First-principles data

r2SCAN predicts that monoclinic HfO2 (hafnium oxide) (P2_1/c) (baddeleyite structure, axes a < b < c, β = 100°, in shear on (011) along [100], other stresses relaxed) has a length of the most stretched Hf–O bond at 11.4% shear strain of 2.446 Å and a length of the most stretched Hf–O bond at 11.8% shear strain of 2.476 Å.